First-principles data

Within DFT (PBE), MgCu₂S₂Se (No. 156) is found to have a density of electronic states g(E) within roughly 0.2 eV on either side of the Fermi level of 0.714 states/eV per atom.

SrCuPt (Imma) was studied in DFT (PBEsol), where its density of electronic states g(E) within roughly 0.2 eV on either side of the Fermi level equals 0.262 states/eV per atom.

AgCu₂Sn (No. 225) (+4.5% (111) biaxial strain, out-of-plane dimension fixed) was studied in DFT (LDA), where its density of electronic states g(E) within roughly 0.2 eV on either side of the Fermi level equals 0.253 states/eV per atom and its average electron speed at the Fermi level equals 10.27 10⁵ m/s.

Ti₄TaC₅ (No. 139) was studied in DFT (LDA), where its density of electronic states g(E) within roughly 0.2 eV on either side of the Fermi level equals 0.222 states/eV per atom.

Within DFT (LDA), phosphorus (No. 64) is found to have a density of electronic states g(E) within roughly 0.2 eV on either side of the Fermi level of 0.052 states/eV per atom.

InAlSb₂ (No. 38) was studied in DFT (LDA), where its density of electronic states g(E) within roughly 0.2 eV on either side of the Fermi level equals 0.462 states/eV per atom.

Within DFT (PBE), VPdNi (No. 44) is found to have a density of electronic states g(E) within roughly 0.2 eV on either side of the Fermi level of 0.923 states/eV per atom and an average electron speed at the Fermi level of 3.265 10⁵ m/s.

Within DFT (PBEsol), barium manganese arsenide (No. 139) (+1% (001) biaxial strain, out-of-plane dimension fixed) (remark: doubtful) is found to have a density of electronic states g(E) within roughly 0.2 eV on either side of the Fermi level of 0.169 states/eV per atom.

SnGe₆C (No. 156) (uniaxial ε_[0001] = +3%, ε⊥ = 0) was studied in rev-vdW-DF2, where its density of electronic states g(E) within roughly 0.2 eV on either side of the Fermi level equals 0.069 states/eV per atom.

Within DFT (r2SCAN), InPbS2 (P4/mmm) is found to have a density of electronic states g(E) within roughly 0.2 eV on either side of the Fermi level of 0.271 states/eV per atom and an average electron speed at the Fermi level of 6.604 10⁵ m/s.

Within r2SCAN+rVV10, LaNi2P2 (I4/mmm) is found to have a density of electronic states g(E) within roughly 0.2 eV on either side of the Fermi level of 0.367 states/eV per atom.

θ-Ni2Si (P63/mmc) was studied in DFT (PBE), where its density of electronic states g(E) within roughly 0.2 eV on either side of the Fermi level equals 0.548 states/eV per atom.

Within DFT (LDA), Ni₂Cu₅ (No. 166) (ε_biax = -2.4% in the (0001) plane) is found to have a density of electronic states g(E) within roughly 0.2 eV on either side of the Fermi level of 0.494 states/eV per atom, an elastic strain energy of 17.15 meV per atom and a mean biaxial stress (tension positive) of -11.30 GPa.

TiMoRu₃Ni₃ (No. 99) was studied in BLYP, where its density of electronic states g(E) within roughly 0.2 eV on either side of the Fermi level equals 0.785 states/eV per atom.

Within DFT (r2SCAN), CuPb₃Se₂Te₂ (No. 6) is found to have a density of electronic states g(E) within roughly 0.2 eV on either side of the Fermi level of 0.512 states/eV per atom.

Within DFT (PBE), Pb₂ZrNbO₆ (No. 225) (+2.25% shear deformation between [110] and [001]) is found to have a density of electronic states g(E) within roughly 0.2 eV on either side of the Fermi level of 0.370 states/eV per atom, an elastic strain energy of 0.039 meV per atom and a τ_shear of 0.447 GPa.

Within SCAN, ZnAg₂Ge (No. 225) (using the LiAg₂Ge cell parameters) is found to have a density of electronic states g(E) within roughly 0.2 eV on either side of the Fermi level of 0.290 states/eV per atom and an average electron speed at the Fermi level of 9.283 10⁵ m/s.

Within DFT (PBE), Co₃Al₄ (No. 12) is found to have a density of electronic states g(E) within roughly 0.2 eV on either side of the Fermi level of 0.930 states/eV per atom.

Within DFT (PBE), Ni₃Sn₄ (No. 12) (ε_biax = +0.8% in the (010) plane) is found to have a density of electronic states g(E) within roughly 0.2 eV on either side of the Fermi level of 0.460 states/eV per atom, an elastic strain energy of 1.042 meV per atom and a mean biaxial stress (tension positive) of 1.066 GPa.

Within DFT (PBE), GdAuIn (No. 189) (+1.5% shear deformation between [112̄0] and [0001]) (remark: doubtful) is found to have a density of electronic states g(E) within roughly 0.2 eV on either side of the Fermi level of 0.507 states/eV per atom and a spin polarisation of the electronic states near the Fermi level of -25.04 %.

AlBNP (No. 156) was studied in DFT (r2SCAN), where its density of electronic states g(E) within roughly 0.2 eV on either side of the Fermi level equals 0.197 states/eV per atom.

face-centered cubic cadmium was studied in DFT (PBEsol), where its density of electronic states g(E) within roughly 0.2 eV on either side of the Fermi level equals 0.376 states/eV per atom, its elastic stiffness coefficient c11 equals 86.43 GPa, its elastic stiffness coefficient c12 equals 46.71 GPa and its elastic stiffness coefficient c44 equals -0.57 GPa.

Mg₂AgCd (No. 225) (pressure: 8 GPa) was studied in DFT (PBE), where its density of electronic states g(E) within roughly 0.2 eV on either side of the Fermi level equals 0.247 states/eV per atom and its average electron speed at the Fermi level equals 13.20 10⁵ m/s.

Within DFT (LDA), TiNb₂CN₂ (No. 156) is found to have a density of electronic states g(E) within roughly 0.2 eV on either side of the Fermi level of 0.436 states/eV per atom.